First-principles data

monoclinic Ca2SnGeSe4 [P2/m], (001)-plane biaxial strain: -2.25%, cell clamped out of plane by GGA-PBEsol (remark: doubtful) -> mean electronic relative permittivity 10.73, long-wavelength refractive index (mean over directions) 3.275